At the r2SCAN+rVV10 level, polar orthorhombic (Pca21) ZrO2 with Nd on 6.25% of the cation sites and compensating vacancies on 1.56% of the O sites ((111) film at 0% biaxial strain, one quasi-random Zr30Nd2O63 cell) shows a Bader charge of Nd (average) of 2.20 e, a Bader charge of Zr (average) of 2.68 e and a Bader charge of O (average) of -1.35 e.